At the SevenNet-l3i5 (machine-learned potential) level, Fe substituting for Co (site 1 of 2) in Co3NiSi8 in Pmmm (1 in 6) shows a substitution energy of -0.02 eV.
According to DFT-LDA, Mo at the Ta position in ordered Ta$_{0.25}$Nb$_{0.75}$N in P$\bar{6}$m2 (sublattice concentration 1/4) (remark: doubtful: it includes the strain energy of another functional's geometry) has a substitution energy of 1.23 eV.
According to r2SCAN+rVV10, Zn at the Ni position in lanthanum nickel silicide LaNiSi in I4$_{1}$md (-1.5% biaxial strain in the (001) plane (indexed on the ordered cell), 1 in 10) (remark: doubtful: it includes the strain energy of another functional's geometry) has a substitution energy of 0.22 eV.
According to SevenNet-l3i5 (machine-learned potential), Fe at the Ru position in ruthenium palladium nickel germanide RuPd$_{2}$NiGe$_{2}$ in P$\bar{4}$m2 (sublattice concentration 1/4) has a substitution energy of 0.05 eV.
According to r2SCAN meta-GGA, F at the O position (next to 3 Mg and 3 Zn) in magnesium zinc oxide Mg$_{2}$ZnO$_{3}$ in P$\bar{3}$m1 (+3% (0001) biaxial strain ({111} of the parent cubic lattice), 1 out of 12 replaced) (remark: doubtful: it includes the strain energy of another functional's geometry) has a substitution energy of 1.45 eV.
At the PBE+D3(BJ) level, P substituting for S in Bi3Te2S in P-3m1 (1 in 6) shows a substitution energy of 1.31 eV.
According to DFT (PBE), Zr at the Na position in sodium copper arsenide NaCuAs in P6$_{3}$/mmc (sublattice concentration 1/8) (remark: doubtful) has a substitution energy of -1.83 eV.
According to SevenNet-l3i5 (machine-learned potential), C at the N position (next to 3 Al and 1 In) in ordered In$_{0.5}$Al$_{0.5}$N in Cm (+1% biaxial strain in the (10$\bar{1}$0) plane (indexed on the ordered cell), 1 in 16) has a substitution energy of 3.03 eV.
According to r2SCAN+D4, Te at the S position in GaIn$_{3}$Se$_{3}$S in P3m1 (sublattice concentration 1/4) (remark: doubtful: it includes the strain energy of another functional's geometry) has a substitution energy of 0.74 eV.
At the MACE-MPA-0 (machine-learned potential) level, Nb at the Sc position in CsCl-type RuSc (sublattice concentration 1/16) shows a substitution energy of -0.69 eV.
At the AM05 level, Hf substituting for Ti in Ti6Ni16Ge7 in Fm-3m (1 in 6) (remark: doubtful: it includes the strain energy of another functional's geometry) shows a substitution energy of -0.49 eV.
According to DFT (PBEsol), Hf substituting for Ti in TiAl2 in Cmmm (1 in 12) has a substitution energy of 0.09 eV.